Computed values

Crystal & Symmetry & System & Functional & HSE06 rms displacement of Sr along one axis at 0 K [angstrom] & HSE06 rms displacement of Sr along one axis at 298 K [angstrom] \\
\hline
monoclinic W₂FeSrBa₄O₁₂ & C2/m, monoclinic & element: Sr & harmonic phonons in HSE06 (with PBEsol+U's Born charges) & 0.0363 & 0.073 \\